Relaxed structures from a DFT study of Ag at the coincidence interface of Mo(110) with two sheets of graphene

They can include metastable forms and reference structures, such as a clean host or a free molecule. Learned potentials proposed many of the starting structures, and made any amorphous part.

A periodic cell (AgC88Mo95), relaxed in r2SCAN+rVV10 with the first 60 atoms held:
184
Lattice="1.8149 10.2666 0 -9.9819 5.1333 0 1.5356 -0.8638 19.158" pbc="T T T"
C -5.473 10.73 13.515
C -4.086 11.024 13.556
C -4.894 8.398 13.664
C -3.52 8.694 13.7
C -5.863 9.403 13.68
C -3.122 10.023 13.72
C -6.438 11.729 13.681
C -6.036 13.057 13.738
C -4.665 13.352 13.743
C -3.699 12.345 13.768
C -5.284 7.086 13.942
C -6.088 4.4 14.004
C 2.191 6.304 14.019
C -2.564 7.698 13.98
C -7.204 9.109 14.049
C -6.99 14.052 14.034
C -4.173 2.376 14.132
C -4.732 4.732 14.127
C -8.411 5.111 14.133
C -7.046 5.419 14.098
C -4.325 6.07 14.054
C -2.96 6.374 14.087
C -6.639 6.76 14.107
C -1.772 10.313 14.091
C 1.794 4.966 14.169
C 1.209 7.289 14.19
C -7.604 7.77 14.231
C -1.184 7.99 14.183
C 1.611 8.627 14.218
C -0.783 9.33 14.216
C 0.599 0.989 14.321
C -1.795 1.696 14.327
C 0.995 2.318 14.279
C -3.769 3.719 14.279
C -2.386 4.034 14.284
C 0.403 4.657 14.289
C -1.989 5.363 14.285
C -0.193 6.996 14.263
C 0.618 9.624 14.3
C -1.373 11.651 14.26
C -0.797 0.695 14.408
C -1.396 3.029 14.396
C 0.005 3.324 14.389
C -0.593 5.658 14.356
Mo -6.158 7.075 16.447
Mo 1.085 1.962 16.542
Mo -7.962 4.524 16.469
Mo -5.227 4.489 16.457
Mo -2.489 4.467 16.54
Mo -3.43 7.044 16.461
Mo 2.043 7.047 16.482
Mo -0.707 7.073 16.534
Mo -7.042 9.609 16.457
Mo -4.327 9.641 16.536
Mo -1.64 9.649 16.503
Mo 1.114 9.608 16.546
Mo -5.235 12.199 16.531
Mo -2.529 12.222 16.48
Mo -1.604 1.899 16.568
Mo 0.206 4.518 16.552
Mo -3.155 2.802 1.745
Mo -0.413 2.795 1.738
Mo -9.5 5.363 1.74
Mo -6.789 5.375 1.727
Mo -4.065 5.374 1.737
Mo -1.326 5.365 1.738
Mo -7.682 7.935 1.722
Mo -4.967 7.938 1.73
Mo -2.232 7.928 1.744
Mo 0.489 7.936 1.746
Mo -8.591 10.505 1.738
Mo -5.872 10.502 1.727
Mo -3.151 10.499 1.74
Mo -0.427 10.502 1.744
Mo -6.778 13.069 1.731
Mo -4.059 13.068 1.737
Mo -4.97 4.093 3.949
Mo -4.055 9.219 3.948
Mo -1.34 1.526 3.964
Mo -7.686 4.081 3.954
Mo -2.234 4.09 3.958
Mo 0.479 4.092 3.964
Mo -8.601 6.652 3.958
Mo -5.883 6.654 3.952
Mo -3.137 6.652 3.959
Mo -0.419 6.654 3.971
Mo -6.788 9.219 3.951
Mo -1.332 9.226 3.96
Mo 1.386 9.22 3.964
Mo -7.679 11.786 3.958
Mo -4.974 11.794 3.962
Mo -2.231 11.784 3.971
Mo -4.961 7.938 6.136
Mo -5.876 10.507 6.141
Mo 0.514 0.26 6.151
Mo -3.156 2.826 6.176
Mo -0.449 2.805 6.206
Mo -6.791 5.361 6.173
Mo -4.061 5.371 6.159
Mo -1.342 5.361 6.223
Mo 1.383 5.376 6.203
Mo -7.715 7.941 6.179
Mo -2.234 7.944 6.183
Mo 0.467 7.9 6.164
Mo -3.137 10.524 6.159
Mo -0.394 10.496 6.229
Mo -6.807 13.091 6.218
Mo -4.045 13.08 6.165
Mo -1.381 1.621 8.294
Mo -4.939 4.071 8.326
Mo -5.886 6.638 8.297
Mo -3.165 6.669 8.331
Mo -6.77 9.168 8.303
Mo -4.083 9.248 8.298
Mo -4.946 11.805 8.307
Mo -7.611 4.091 8.375
Mo 0.493 4.099 8.394
Mo -2.221 4.155 8.381
Mo -8.629 6.661 8.379
Mo -0.399 6.69 8.399
Mo -1.443 9.222 8.365
Ag 1.367 9.25 8.395
Mo -7.662 11.693 8.404
Mo -2.21 11.774 8.369
C -5.753 7.888 10.432
C -4.947 10.515 10.429
C -5.154 5.552 10.53
C -6.154 6.551 10.545
C -4.35 8.182 10.472
C -6.747 8.893 10.548
C -3.95 9.511 10.537
C -6.349 10.226 10.491
C -4.55 11.853 10.533
C -6.961 3.924 10.638
C -5.555 4.215 10.608
C -3.76 5.846 10.619
C -3.362 7.175 10.596
C -1.98 7.488 10.629
C -8.132 8.573 10.605
C -2.555 9.823 10.604
C -5.549 12.855 10.578
C -4.568 3.221 10.741
C 0.88 4.445 10.726
C 1.289 5.792 10.703
C -7.548 6.245 10.681
C -7.323 11.235 10.677
C -3.151 12.149 10.652
C -7.951 4.909 10.811
C -1.022 6.473 10.776
C -8.532 7.233 10.8
C -1.571 8.829 10.752
C -2.163 11.162 10.791
C -6.935 12.567 10.763
C -2.795 4.836 10.86
C -1.432 5.14 10.895
C 0.336 6.809 10.868
C -3.202 3.515 10.998
C -0.471 4.125 10.961
C 2.102 8.416 11.134
C -0.235 9.123 11.135
C 0.108 1.804 11.168
C -2.242 2.518 11.235
C -0.862 2.811 11.224
C 0.733 8.116 11.16
C 2.5 9.743 11.172
C -0.819 11.452 11.165
C -0.28 0.476 11.342
C 0.149 10.447 11.32
Mo -6.165 3.219 18.649
Mo -7.051 5.781 18.639
Mo -4.332 5.792 18.635
Mo -5.227 8.356 18.642
Mo 0.21 0.65 18.709
Mo -3.451 3.214 18.679
Mo -0.7 3.22 18.722
Mo 2.047 3.227 18.668
Mo -1.612 5.787 18.697
Mo 1.133 5.794 18.673
Mo -2.513 8.341 18.671
Mo 0.205 8.346 18.682
Mo 2.922 8.357 18.672
Mo -6.145 10.932 18.653
Mo -3.438 10.906 18.663
Mo -0.724 10.906 18.687

A periodic cell (AgC88Mo95), relaxed in r2SCAN+rVV10 with the first 60 atoms held:
184
Lattice="1.8149 10.2666 0 -9.9819 5.1333 0 1.5356 -0.8638 19.158" pbc="T T T"
C -5.473 10.73 13.515
C -4.086 11.024 13.556
C -4.894 8.398 13.664
C -3.52 8.694 13.7
C -5.863 9.403 13.68
C -3.122 10.023 13.72
C -6.438 11.729 13.681
C -6.036 13.057 13.738
C -4.665 13.352 13.743
C -3.699 12.345 13.768
C -5.284 7.086 13.942
C -6.088 4.4 14.004
C 2.191 6.304 14.019
C -2.564 7.698 13.98
C -7.204 9.109 14.049
C -6.99 14.052 14.034
C -4.173 2.376 14.132
C -4.732 4.732 14.127
C -8.411 5.111 14.133
C -7.046 5.419 14.098
C -4.325 6.07 14.054
C -2.96 6.374 14.087
C -6.639 6.76 14.107
C -1.772 10.313 14.091
C 1.794 4.966 14.169
C 1.209 7.289 14.19
C -7.604 7.77 14.231
C -1.184 7.99 14.183
C 1.611 8.627 14.218
C -0.783 9.33 14.216
C 0.599 0.989 14.321
C -1.795 1.696 14.327
C 0.995 2.318 14.279
C -3.769 3.719 14.279
C -2.386 4.034 14.284
C 0.403 4.657 14.289
C -1.989 5.363 14.285
C -0.193 6.996 14.263
C 0.618 9.624 14.3
C -1.373 11.651 14.26
C -0.797 0.695 14.408
C -1.396 3.029 14.396
C 0.005 3.324 14.389
C -0.593 5.658 14.356
Mo -6.158 7.075 16.447
Mo 1.085 1.962 16.542
Mo -7.962 4.524 16.469
Mo -5.227 4.489 16.457
Mo -2.489 4.467 16.54
Mo -3.43 7.044 16.461
Mo 2.043 7.047 16.482
Mo -0.707 7.073 16.534
Mo -7.042 9.609 16.457
Mo -4.327 9.641 16.536
Mo -1.64 9.649 16.503
Mo 1.114 9.608 16.546
Mo -5.235 12.199 16.531
Mo -2.529 12.222 16.48
Mo -1.604 1.899 16.568
Mo 0.206 4.518 16.552
Mo -0.423 2.792 1.744
Mo -9.501 5.364 1.741
Mo -6.793 5.372 1.729
Mo -4.066 5.37 1.74
Mo -1.333 5.36 1.747
Mo -7.693 7.931 1.735
Mo -4.978 7.94 1.732
Mo -2.24 7.925 1.745
Mo 0.478 7.93 1.737
Mo -8.591 10.495 1.736
Mo -5.88 10.503 1.721
Mo -3.152 10.494 1.741
Mo -0.431 10.499 1.749
Mo -6.788 13.07 1.732
Mo -4.066 13.07 1.735
Mo -3.158 2.802 1.752
Mo -4.073 9.216 3.947
Mo -4.98 11.787 3.945
Mo -1.344 1.52 3.973
Mo -7.695 4.082 3.956
Mo -4.984 4.094 3.967
Mo -2.236 4.073 3.981
Mo 0.463 4.081 3.971
Mo -8.609 6.648 3.972
Mo -5.883 6.645 3.95
Mo -3.158 6.646 3.954
Mo -0.427 6.643 3.967
Mo -6.798 9.218 3.959
Mo -1.33 9.209 3.967
Mo 1.38 9.219 3.966
Mo -7.701 11.785 3.965
Mo -2.249 11.786 3.958
Mo -7.675 7.954 6.143
Mo -3.15 10.512 6.137
Mo 0.451 0.186 6.182
Mo -3.151 2.819 6.192
Mo -6.823 5.389 6.21
Mo -4.076 5.367 6.173
Mo -1.374 5.364 6.197
Mo 1.355 5.353 6.213
Mo -4.976 7.93 6.155
Mo -2.259 7.923 6.164
Mo 0.474 7.907 6.223
Mo -5.892 10.515 6.15
Mo -0.42 10.504 6.196
Mo -6.804 13.078 6.184
Mo -4.073 13.084 6.157
Mo -0.427 2.782 6.268
Mo -4.975 4.116 8.327
Mo -5.841 6.681 8.334
Mo -6.77 9.193 8.339
Mo -1.369 9.186 8.309
Mo -4.081 9.275 8.288
Mo -4.977 11.831 8.29
Mo -2.262 11.781 8.294
Mo -1.506 1.478 8.424
Mo -7.66 4.076 8.391
Mo -2.257 4.051 8.422
Mo 0.38 4.197 8.368
Mo -0.477 6.627 8.389
Ag -8.677 6.71 8.401
Mo -3.162 6.654 8.366
Mo 1.321 9.153 8.42
Mo -7.679 11.725 8.355
C -4.852 10.715 10.426
C -5.659 8.084 10.513
C -4.255 8.386 10.497
C -3.857 9.712 10.506
C -2.464 10.03 10.459
C -6.248 10.415 10.519
C -4.441 12.048 10.507
C -5.426 13.061 10.532
C -6.84 4.132 10.641
C -5.437 4.418 10.641
C -5.044 5.758 10.6
C -3.26 7.384 10.608
C -1.875 7.682 10.557
C -1.477 9.034 10.557
C -0.098 9.361 10.643
C -2.054 11.373 10.594
C -3.044 12.357 10.562
C -6.807 12.765 10.634
C -4.448 3.43 10.659
C -3.648 6.059 10.675
C -6.046 6.751 10.685
C 0.451 7 10.741
C 0.861 8.346 10.724
C -6.646 9.087 10.67
C -7.212 11.436 10.668
C -2.485 1.412 10.828
C 1.412 5.982 10.805
C -0.909 6.68 10.795
C 2.221 8.66 10.792
C -3.066 3.732 10.882
C -2.672 5.06 10.915
C 0.311 10.688 10.885
C 1.021 4.656 11.036
C -7.797 5.124 10.968
C -7.401 6.456 11.012
C -7.988 8.78 11.012
C 0.816 -0.299 11.06
C -2.091 2.732 11.052
C -1.31 5.364 11.059
C -0.152 0.701 11.21
C -0.343 4.363 11.222
C -8.357 7.458 11.248
C -0.735 3.027 11.332
C 0.245 2.023 11.381
Mo -6.169 3.218 18.647
Mo -7.055 5.78 18.641
Mo -4.337 5.79 18.639
Mo -5.228 8.354 18.639
Mo -6.146 10.932 18.648
Mo 0.208 0.648 18.711
Mo -3.452 3.212 18.681
Mo -0.703 3.217 18.721
Mo 2.044 3.226 18.675
Mo -1.616 5.784 18.702
Mo 1.13 5.794 18.678
Mo -2.515 8.337 18.669
Mo 0.201 8.347 18.679
Mo 2.918 8.356 18.674
Mo -3.439 10.905 18.666
Mo -0.726 10.905 18.688

A periodic cell (AgC88Mo95), relaxed in r2SCAN+rVV10 with the first 60 atoms held:
184
Lattice="1.8149 10.2666 0 -9.9819 5.1333 0 1.5356 -0.8638 19.158" pbc="T T T"
C -5.473 10.73 13.515
C -4.086 11.024 13.556
C -4.894 8.398 13.664
C -3.52 8.694 13.7
C -5.863 9.403 13.68
C -3.122 10.023 13.72
C -6.438 11.729 13.681
C -6.036 13.057 13.738
C -4.665 13.352 13.743
C -3.699 12.345 13.768
C -5.284 7.086 13.942
C -6.088 4.4 14.004
C 2.191 6.304 14.019
C -2.564 7.698 13.98
C -7.204 9.109 14.049
C -6.99 14.052 14.034
C -4.173 2.376 14.132
C -4.732 4.732 14.127
C -8.411 5.111 14.133
C -7.046 5.419 14.098
C -4.325 6.07 14.054
C -2.96 6.374 14.087
C -6.639 6.76 14.107
C -1.772 10.313 14.091
C 1.794 4.966 14.169
C 1.209 7.289 14.19
C -7.604 7.77 14.231
C -1.184 7.99 14.183
C 1.611 8.627 14.218
C -0.783 9.33 14.216
C 0.599 0.989 14.321
C -1.795 1.696 14.327
C 0.995 2.318 14.279
C -3.769 3.719 14.279
C -2.386 4.034 14.284
C 0.403 4.657 14.289
C -1.989 5.363 14.285
C -0.193 6.996 14.263
C 0.618 9.624 14.3
C -1.373 11.651 14.26
C -0.797 0.695 14.408
C -1.396 3.029 14.396
C 0.005 3.324 14.389
C -0.593 5.658 14.356
Mo -6.158 7.075 16.447
Mo 1.085 1.962 16.542
Mo -7.962 4.524 16.469
Mo -5.227 4.489 16.457
Mo -2.489 4.467 16.54
Mo -3.43 7.044 16.461
Mo 2.043 7.047 16.482
Mo -0.707 7.073 16.534
Mo -7.042 9.609 16.457
Mo -4.327 9.641 16.536
Mo -1.64 9.649 16.503
Mo 1.114 9.608 16.546
Mo -5.235 12.199 16.531
Mo -2.529 12.222 16.48
Mo -1.604 1.899 16.568
Mo 0.206 4.518 16.552
Mo -3.154 2.797 1.746
Mo -0.419 2.794 1.747
Mo -9.507 5.363 1.737
Mo -6.788 5.371 1.732
Mo -4.071 5.37 1.737
Mo -1.33 5.361 1.748
Mo -7.689 7.929 1.733
Mo -4.973 7.932 1.729
Mo -2.245 7.922 1.745
Mo 0.482 7.931 1.743
Mo -8.598 10.497 1.746
Mo -5.887 10.499 1.725
Mo -3.159 10.494 1.744
Mo -0.437 10.497 1.74
Mo -6.784 13.068 1.723
Mo -4.068 13.064 1.74
Mo -4.071 9.214 3.944
Mo -1.335 1.516 3.97
Mo -7.709 4.085 3.955
Mo -4.973 4.081 3.952
Mo -2.249 4.089 3.962
Mo 0.472 4.08 3.976
Mo -8.598 6.649 3.965
Mo -3.147 6.639 3.971
Mo -0.443 6.649 3.972
Mo -5.893 6.652 3.969
Mo -6.789 9.202 3.954
Mo -1.335 9.214 3.964
Mo 1.376 9.219 3.964
Mo -7.706 11.781 3.96
Mo -4.99 11.782 3.95
Mo -2.239 11.78 3.963
Mo -3.163 10.496 6.137
Mo -4.067 13.071 6.133
Mo 0.475 0.242 6.221
Mo -3.149 2.814 6.183
Mo -0.458 2.761 6.175
Mo -6.79 5.366 6.157
Mo -4.061 5.375 6.177
Mo 1.387 5.39 6.15
Mo -7.735 7.945 6.239
Mo -4.978 7.918 6.165
Mo -2.26 7.931 6.172
Mo 0.449 7.932 6.219
Mo -5.9 10.483 6.158
Mo -0.433 10.487 6.211
Mo -6.812 13.082 6.184
Mo -1.315 5.348 6.258
Mo -7.692 4.029 8.336
Mo -5 4.097 8.31
Mo -5.895 6.648 8.345
Mo -6.723 9.224 8.342
Mo -4.061 9.186 8.292
Mo -4.974 11.755 8.279
Mo -2.28 11.8 8.31
Mo -1.348 1.529 8.399
Mo -2.364 4.071 8.392
Ag 0.442 4.085 8.414
Mo -8.58 6.546 8.405
Mo -3.149 6.63 8.376
Mo -0.456 6.766 8.372
Mo 1.385 9.227 8.393
Mo -1.356 9.281 8.361
Mo -7.721 11.776 8.362
C -4.114 10.478 10.425
C -5.127 2.839 10.468
C -4.516 9.144 10.528
C -2.714 10.773 10.497
C -6.506 11.16 10.537
C -5.113 11.479 10.499
C -4.715 12.812 10.457
C -4.729 4.17 10.586
C -7.118 4.88 10.643
C -5.725 5.173 10.554
C -5.326 6.512 10.62
C -3.922 6.803 10.639
C -3.521 8.142 10.574
C -5.916 8.844 10.627
C -2.318 12.103 10.572
C -7.08 13.508 10.578
C -5.701 13.82 10.595
C -2.749 2.154 10.679
C -3.337 4.473 10.734
C -6.313 7.507 10.715
C -2.138 8.435 10.729
C 1.944 9.39 10.741
C -6.911 9.826 10.735
C -1.739 9.76 10.673
C -0.371 10.075 10.724
C -7.484 12.159 10.66
C -1.779 1.149 10.797
C -2.942 5.811 10.826
C 0.587 9.054 10.781
C 0.534 0.455 10.907
C -2.351 3.486 10.881
C -8.084 5.891 10.87
C 0.187 7.723 10.942
C -0.427 1.466 11.031
C 1.15 6.71 10.951
C -7.685 7.216 10.972
C -1.178 7.426 10.968
C -1.58 6.103 11.1
C 1.737 4.404 11.16
C -0.036 2.775 11.309
C 1.345 3.076 11.266
C -1.01 3.779 11.262
C -0.615 5.11 11.334
C 0.768 5.405 11.26
Mo -7.055 5.779 18.642
Mo -4.339 5.791 18.638
Mo -5.23 8.355 18.643
Mo 0.207 0.648 18.707
Mo -6.169 3.216 18.65
Mo -3.451 3.213 18.682
Mo -0.703 3.216 18.722
Mo 2.043 3.225 18.672
Mo -1.614 5.783 18.7
Mo 1.131 5.792 18.677
Mo -2.519 8.336 18.672
Mo 0.201 8.346 18.686
Mo 2.918 8.357 18.669
Mo -6.148 10.932 18.652
Mo -3.438 10.902 18.66
Mo -0.73 10.905 18.686

A periodic cell (AgC88Mo95), relaxed in r2SCAN+rVV10 with the first 60 atoms held:
184
Lattice="1.8149 10.2666 0 -9.9819 5.1333 0 1.5356 -0.8638 19.158" pbc="T T T"
C -5.473 10.73 13.515
C -4.086 11.024 13.556
C -4.894 8.398 13.664
C -3.52 8.694 13.7
C -5.863 9.403 13.68
C -3.122 10.023 13.72
C -6.438 11.729 13.681
C -6.036 13.057 13.738
C -4.665 13.352 13.743
C -3.699 12.345 13.768
C -5.284 7.086 13.942
C -6.088 4.4 14.004
C 2.191 6.304 14.019
C -2.564 7.698 13.98
C -7.204 9.109 14.049
C -6.99 14.052 14.034
C -4.173 2.376 14.132
C -4.732 4.732 14.127
C -8.411 5.111 14.133
C -7.046 5.419 14.098
C -4.325 6.07 14.054
C -2.96 6.374 14.087
C -6.639 6.76 14.107
C -1.772 10.313 14.091
C 1.794 4.966 14.169
C 1.209 7.289 14.19
C -7.604 7.77 14.231
C -1.184 7.99 14.183
C 1.611 8.627 14.218
C -0.783 9.33 14.216
C 0.599 0.989 14.321
C -1.795 1.696 14.327
C 0.995 2.318 14.279
C -3.769 3.719 14.279
C -2.386 4.034 14.284
C 0.403 4.657 14.289
C -1.989 5.363 14.285
C -0.193 6.996 14.263
C 0.618 9.624 14.3
C -1.373 11.651 14.26
C -0.797 0.695 14.408
C -1.396 3.029 14.396
C 0.005 3.324 14.389
C -0.593 5.658 14.356
Mo -6.158 7.075 16.447
Mo 1.085 1.962 16.542
Mo -7.962 4.524 16.469
Mo -5.227 4.489 16.457
Mo -2.489 4.467 16.54
Mo -3.43 7.044 16.461
Mo 2.043 7.047 16.482
Mo -0.707 7.073 16.534
Mo -7.042 9.609 16.457
Mo -4.327 9.641 16.536
Mo -1.64 9.649 16.503
Mo 1.114 9.608 16.546
Mo -5.235 12.199 16.531
Mo -2.529 12.222 16.48
Mo -1.604 1.899 16.568
Mo 0.206 4.518 16.552
Mo -3.155 2.797 1.739
Mo -0.422 2.797 1.739
Mo -9.496 5.363 1.724
Mo -6.785 5.369 1.731
Mo -4.061 5.368 1.733
Mo -7.68 7.931 1.727
Mo -4.973 7.936 1.728
Mo -2.237 7.925 1.747
Mo 0.479 7.935 1.746
Mo -8.59 10.5 1.733
Mo -5.875 10.497 1.723
Mo -3.155 10.492 1.742
Mo -0.427 10.498 1.748
Mo -6.785 13.068 1.728
Mo -4.066 13.067 1.739
Mo -1.323 5.364 1.752
Mo -5.873 6.647 3.945
Mo -7.69 11.777 3.95
Mo -4.972 11.785 3.945
Mo -1.331 1.513 3.965
Mo -7.706 4.089 3.958
Mo -4.958 4.084 3.954
Mo -2.237 4.088 3.959
Mo 0.488 4.079 3.962
Mo -8.605 6.65 3.957
Mo -3.153 6.66 3.954
Mo -0.424 6.652 3.973
Mo -6.794 9.221 3.962
Mo -4.052 9.211 3.962
Mo -1.344 9.217 3.967
Mo 1.379 9.22 3.964
Mo -2.236 11.785 3.96
Mo -6.783 5.373 6.148
Mo -3.151 10.502 6.146
Mo -4.067 13.071 6.132
Mo 0.477 0.257 6.22
Mo -3.128 2.799 6.188
Mo -0.413 2.807 6.21
Mo -1.372 5.343 6.157
Mo -4.05 5.382 6.178
Mo 1.347 5.38 6.219
Mo -7.686 7.92 6.165
Mo -4.977 7.93 6.165
Mo -2.219 7.917 6.234
Mo 0.488 7.976 6.159
Mo -5.886 10.487 6.151
Mo -0.432 10.5 6.217
Mo -6.796 13.065 6.166
Mo 0.52 4.007 8.302
Mo -7.68 4.082 8.315
Mo -4.969 4.104 8.298
Mo -5.908 6.673 8.315
Mo -6.823 9.24 8.345
Mo -4.08 9.207 8.317
Mo -7.602 11.801 8.341
Mo -4.955 11.767 8.286
Mo -2.269 11.841 8.315
Mo -1.356 1.522 8.404
Mo -2.225 4.078 8.39
Mo -8.619 6.604 8.382
Ag -0.433 6.641 8.394
Mo -3.246 6.65 8.39
Mo 1.367 9.193 8.39
Mo -1.362 9.331 8.417
C -5.178 2.873 10.439
C -4.169 10.512 10.442
C -4.779 4.209 10.55
C -5.779 5.208 10.505
C -4.568 9.175 10.537
C -2.771 10.802 10.529
C -5.167 11.517 10.518
C -4.767 12.845 10.461
C -2.807 2.187 10.635
C -7.176 4.912 10.576
C -5.38 6.545 10.596
C -3.572 8.173 10.618
C -5.969 8.879 10.618
C -6.565 11.206 10.568
C -2.373 12.133 10.573
C -7.145 13.538 10.577
C -5.759 13.851 10.562
C -3.388 4.518 10.691
C -3.975 6.837 10.659
C -6.37 7.54 10.681
C 1.876 9.416 10.744
C -1.802 9.792 10.73
C -6.96 9.866 10.733
C -7.554 12.196 10.707
C 0.471 0.485 10.84
C -1.841 1.178 10.756
C -2.408 3.527 10.817
C -8.146 5.923 10.794
C -2.988 5.853 10.841
C -2.193 8.463 10.835
C -0.436 10.102 10.763
C -0.488 1.501 10.944
C -7.743 7.246 10.904
C 0.519 9.083 10.883
C 1.672 4.443 11.091
C 1.095 6.771 11.108
C -0.095 2.816 11.193
C 1.279 3.113 11.152
C -1.065 3.824 11.168
C -1.644 6.152 11.207
C -1.245 7.479 11.181
C 0.128 7.777 11.174
C -0.675 5.151 11.338
C 0.71 5.448 11.281
Mo -6.164 3.215 18.643
Mo -7.053 5.778 18.643
Mo -4.334 5.792 18.637
Mo -5.227 8.354 18.64
Mo 0.21 0.649 18.703
Mo -3.452 3.212 18.678
Mo -0.701 3.217 18.717
Mo 2.045 3.226 18.672
Mo -1.612 5.783 18.701
Mo 1.131 5.794 18.674
Mo -2.513 8.338 18.669
Mo 0.203 8.346 18.683
Mo 2.919 8.357 18.672
Mo -6.146 10.932 18.653
Mo -3.438 10.902 18.664
Mo -0.724 10.904 18.691

A periodic cell (C88Mo96), relaxed in r2SCAN+rVV10 with the first 60 atoms held:
184
Lattice="1.8149 10.2666 0 -9.9819 5.1333 0 1.5356 -0.8638 19.158" pbc="T T T"
C -5.473 10.73 13.515
C -4.086 11.024 13.556
C -4.894 8.398 13.664
C -3.52 8.694 13.7
C -5.863 9.403 13.68
C -3.122 10.023 13.72
C -6.438 11.729 13.681
C -6.036 13.057 13.738
C -4.665 13.352 13.743
C -3.699 12.345 13.768
C -5.284 7.086 13.942
C -6.088 4.4 14.004
C 2.191 6.304 14.019
C -2.564 7.698 13.98
C -7.204 9.109 14.049
C -6.99 14.052 14.034
C -4.173 2.376 14.132
C -4.732 4.732 14.127
C -8.411 5.111 14.133
C -7.046 5.419 14.098
C -4.325 6.07 14.054
C -2.96 6.374 14.087
C -6.639 6.76 14.107
C -1.772 10.313 14.091
C 1.794 4.966 14.169
C 1.209 7.289 14.19
C -7.604 7.77 14.231
C -1.184 7.99 14.183
C 1.611 8.627 14.218
C -0.783 9.33 14.216
C 0.599 0.989 14.321
C -1.795 1.696 14.327
C 0.995 2.318 14.279
C -3.769 3.719 14.279
C -2.386 4.034 14.284
C 0.403 4.657 14.289
C -1.989 5.363 14.285
C -0.193 6.996 14.263
C 0.618 9.624 14.3
C -1.373 11.651 14.26
C -0.797 0.695 14.408
C -1.396 3.029 14.396
C 0.005 3.324 14.389
C -0.593 5.658 14.356
Mo -6.158 7.075 16.447
Mo 1.085 1.962 16.542
Mo -7.962 4.524 16.469
Mo -5.227 4.489 16.457
Mo -2.489 4.467 16.54
Mo -3.43 7.044 16.461
Mo 2.043 7.047 16.482
Mo -0.707 7.073 16.534
Mo -7.042 9.609 16.457
Mo -4.327 9.641 16.536
Mo -1.64 9.649 16.503
Mo 1.114 9.608 16.546
Mo -5.235 12.199 16.531
Mo -2.529 12.222 16.48
Mo -1.604 1.899 16.568
Mo 0.206 4.518 16.552
Mo -3.154 2.802 1.748
Mo -0.419 2.797 1.743
Mo -9.499 5.364 1.736
Mo -6.789 5.372 1.737
Mo -4.066 5.372 1.737
Mo -7.687 7.932 1.734
Mo -4.974 7.938 1.729
Mo -2.238 7.928 1.749
Mo 0.48 7.939 1.744
Mo -8.594 10.504 1.739
Mo -5.882 10.502 1.728
Mo -3.154 10.496 1.747
Mo -0.431 10.504 1.748
Mo -6.784 13.07 1.732
Mo -4.067 13.068 1.744
Mo -1.327 5.365 1.751
Mo -1.333 1.52 3.972
Mo -7.703 4.097 3.967
Mo -4.965 4.084 3.96
Mo -2.241 4.088 3.968
Mo 0.477 4.087 3.975
Mo -5.878 6.65 3.957
Mo -8.605 6.658 3.973
Mo -3.154 6.654 3.961
Mo -0.429 6.651 3.977
Mo -6.791 9.218 3.957
Mo -4.067 9.22 3.952
Mo -1.332 9.215 3.976
Mo 1.38 9.225 3.97
Mo -7.7 11.793 3.963
Mo -4.979 11.79 3.955
Mo -2.239 11.784 3.969
Mo -3.154 10.505 6.147
Mo -4.066 13.077 6.148
Mo 0.478 0.253 6.229
Mo -3.131 2.814 6.196
Mo -0.428 2.818 6.225
Mo -6.784 5.371 6.173
Mo -4.05 5.374 6.191
Mo -1.346 5.383 6.216
Mo 1.356 5.369 6.195
Mo -7.702 7.923 6.193
Mo -4.982 7.926 6.172
Mo -2.251 7.933 6.182
Mo 0.462 7.942 6.225
Mo -5.902 10.498 6.158
Mo -0.42 10.508 6.214
Mo -6.801 13.083 6.186
Mo -4.971 4.089 8.317
Mo 0.479 4.109 8.338
Mo -5.9 6.658 8.335
Mo -6.821 9.249 8.339
Mo -4.076 9.185 8.302
Mo -4.962 11.76 8.291
Mo -2.279 11.806 8.325
Mo -1.356 1.505 8.423
Mo -7.69 4.088 8.365
Mo -2.238 4.057 8.41
Mo -3.15 6.625 8.377
Mo -8.611 6.674 8.372
Mo -0.413 6.687 8.392
Mo 1.391 9.234 8.415
Mo -1.374 9.254 8.359
Mo -7.691 11.807 8.362
C -4.089 10.355 10.441
C -5.101 2.715 10.463
C -3.495 8.018 10.549
C -4.491 9.022 10.524
C -2.69 10.648 10.497
C -6.478 11.041 10.491
C -5.085 11.358 10.513
C -4.687 12.685 10.498
C -4.705 4.053 10.584
C -5.702 5.049 10.567
C -5.301 6.389 10.619
C -3.897 6.682 10.632
C -5.888 8.715 10.582
C -7.455 12.042 10.635
C -2.293 11.98 10.584
C -7.052 13.39 10.605
C -5.673 13.694 10.612
C -2.725 2.029 10.711
C -7.096 4.754 10.676
C -6.292 7.376 10.7
C -2.111 8.311 10.69
C -1.712 9.639 10.66
C -6.883 9.699 10.663
C -0.343 9.956 10.723
C -1.753 1.028 10.839
C -3.314 4.352 10.75
C -2.919 5.691 10.83
C 0.615 8.936 10.79
C 1.974 9.269 10.807
C -2.335 3.364 10.912
C -8.06 5.756 10.949
C 1.171 6.589 10.867
C -1.152 7.301 10.926
C 0.21 7.603 10.895
C 0.56 0.32 11.047
C -7.661 7.082 10.985
C -8.232 9.406 11.032
C -0.404 1.328 11.128
C 0.784 5.274 11.139
C -1.558 5.984 11.094
C 1.363 2.948 11.211
C -0.015 2.651 11.326
C -0.989 3.655 11.265
C -0.593 4.988 11.285
Mo -6.167 3.216 18.648
Mo -7.053 5.779 18.642
Mo -4.336 5.793 18.638
Mo -5.227 8.356 18.642
Mo 0.209 0.65 18.711
Mo -3.451 3.214 18.682
Mo -0.702 3.218 18.722
Mo 2.044 3.226 18.674
Mo -1.613 5.785 18.7
Mo 1.131 5.796 18.677
Mo -2.516 8.34 18.673
Mo 0.201 8.349 18.683
Mo 2.919 8.358 18.675
Mo -6.147 10.933 18.654
Mo -3.438 10.905 18.664
Mo -0.726 10.907 18.689
